Simulation summary

r2SCAN+rVV10 gives HfCl4 adsorbed on a full inhibitor layer of (dimethylamino)dimethyl(octyl)silane (bound by SiMe2(nOct)(NMe2) → SiC12H28N* + ½ H2; 1.9 per nm²), less one molecule per cell, on bare Ru(0001) (1.57 nm² cell) (remark: it binds more strongly between the inhibitors; the reference layer relaxed to a lower form) a shortest distance from the molecule's Hf to an inhibitor's H of 3.37 Å, a height of the precursor's Hf above the undisturbed layer's top heavy atom of 1.6 Å and a net Bader charge of the adsorbed molecule of 0.00 e.
r2SCAN+rVV10 predicts that the reaction CoCp(CO)2 → C7H4CoO2* + H* (by C-H scission; CoCp(CO)2 = dicarbonyl(cyclopentadienyl)cobalt) on bare Mo(110) (1.12 nm² cell) (remark: this method missed its lab check on barriers; a structure isn't fully relaxed; the adsorbed molecule has a nearly broken bond) has an activation barrier (from the adsorbed state) of 0.77 eV.
r2SCAN+rVV10 predicts that the reaction Ru(tmm)(CO)3 → Ru(tmm)(CO)2* + CO* (Ru(tmm)(CO)3 = tricarbonyl(trimethylenemethane)ruthenium) at a full inhibitor layer of pinacolborane (bound by HBpin → HBpin*; 2.2 per nm²), less one molecule per cell, on TiN (100), bare (1.78 nm² cell) (remark: an unconfirmed saddle; its electronic state is in doubt; the inhibitors move aside, over an unknown barrier) has a reacting Ru-C distance at the transition state of 2.57 Å and a reacting C-Ti distance at the transition state of 2.25 Å.
rev-vdW-DF2//r2SCAN+rVV10 gives the reaction Si-H* + Hf(MeCp)2Me(OMe) → Si-Hf(MeCp)2(OMe)* + CH4 (Hf(MeCp)2Me(OMe) = methoxo(methyl)bis(methylcyclopentadienyl)hafnium) on α-cristobalite SiO2(101) with 4.9 Si-H per nm² (1.63 nm² cell) (remark: r2SCAN+rVV10 missed its lab check on barriers) an activation barrier (from the adsorbed state) of 1.72 eV and a transition-state energy (relative to the separated reactants) of 1.16 eV.
transition-state theory on optB88-vdW//r2SCAN+rVV10 gives the reaction MoO2Cl2 → MoO2Cl* + Cl* at a full inhibitor layer of butanethiol (bound by BuSH → C4H9S* + ½ H2; 6.1 per nm²) on bare W(110) (1.48 nm² cell, gas at 10 Pa) (remark: not checked against measurements; from a constrained structure, not a true saddle; the adsorbed precursor is ionized, so this holds only at about one per cell; the inhibitors move aside, over an unknown barrier; the top may be a constrained point on the way into the layer; with estimated vibrations) a log10 of the rate constant of the reaction from the adsorbed state in s⁻¹ (400 °C) of -8.7.
transition-state theory on optB88-vdW//r2SCAN+rVV10 gives the reaction [C4H9S]* + MoCl5 → Cl* + [C4H9S]MoCl4 at a full inhibitor layer of butanethiol (bound by BuSH → C4H9S* + ½ H2; 5.9 per nm²) on clean Cu(100) (1.01 nm² cell, gas at 10 Pa) (remark: not checked against measurements; a lower path may exist; an inhibitor lifts off the surface, over an unknown barrier; each molecule is taken to wait as the bound ion; from a constrained structure, not a true saddle; includes a rearrangement of the surface; other bonds change too; the adsorbed precursor is ionized, so this holds only at about one per cell; the top may be a constrained point on the way into the layer; with estimated vibrations) a Arrhenius activation energy of the reaction from the adsorbed state (400 °C) of 2.10 eV and a log10 of the rate constant of the reaction from the adsorbed state in s⁻¹ (400 °C) of -3.6.
HSE06-D3(BJ)//r2SCAN+rVV10 predicts that MoO2Cl2 adsorbed on a full inhibitor layer of (dimethylamino)trimethylsilane (bound by SiMe3(NMe2) + H* → SiC3H9* + C2H7N; 3.1 per nm²) on surface-hydroxylated (1̄11)-oriented monoclinic HfO₂ carrying 2.3 terminally bound and 2.3 bridged OH per nm² (1.31 nm² cell) (remark: not checked against measurements) has a molecular adsorption energy (negative if bound) of -0.52 eV.
RPBE//r2SCAN+rVV10 gives the reaction C2H3O2* + H2 → AcOH + H* at a full inhibitor layer of acetic acid (bound by AcOH → C2H3O2* + ½ H2; 7.2 per nm²) on clean Pt(111) (1.67 nm² cell) (remark: r2SCAN+rVV10 missed its lab check on layers' densities and losses; a bond of the adsorbed molecule is much longer than in the gas) an activation barrier (from the adsorbed state) of 0.06 eV.
r2SCAN+rVV10 predicts that the reaction O-[C3H9Si]* + MoCl5 → O-MoCl4* + [C3H9Si]Cl at a full inhibitor layer of (dimethylamino)trimethylsilane (bound by SiMe3(NMe2) + H* → SiC3H9* + C2H7N; 2.7 per nm²) on amorphous MoO₃ with an OH density of 4.1 nm⁻², as a model of native Mo oxide (1.46 nm² cell) (remark: an unconfirmed saddle; one patch of a glass that a learned potential made) has a reacting Si-Cl distance at the transition state of 2.67 Å, a reacting Mo-O distance at the transition state of 2.19 Å, a reacting Si-O distance at the transition state of 2.14 Å and a reacting Mo-Cl distance at the transition state of 2.38 Å.
r2SCAN+rVV10 predicts that the reaction Si-H* + Hf(NEtMe)4 → Si-Hf(NEtMe)3* + HNEtMe (Hf(NEtMe)4 = tetrakis(ethylmethylamido)hafnium) on H-terminated 4H-SiC(0001) (one H per surface Si atom) (1.56 nm² cell) (remark: this method missed its lab check on barriers; a lower path may exist; on the hexagonally stacked one of this polytype's two terraces; the saddle may be that of another motion) has an activation barrier (from the adsorbed state) of 1.67 eV and a transition-state energy (relative to the separated reactants) of 1.02 eV.
ωB97M-V//r2SCAN+rVV10 predicts that H2 adsorbed on Si(100)-(2×1), with one H on each dimer atom, carrying the product of Mo(MeCp)(CO)2(NO) → Mo(MeCp)(CO)(NO)* + CO (1.18 nm² cell) (remark: not checked against measurements) has a molecular adsorption energy (negative if bound) of -0.08 eV.
optB88-vdW//r2SCAN+rVV10 predicts that MoOCl4 adsorbed on Ge(100)-2×1:H, with a single H on every dimer atom (1.28 nm² cell) (remark: not checked against measurements; an electron probably moves on adsorption) has a molecular adsorption energy (negative if bound) of -1.13 eV.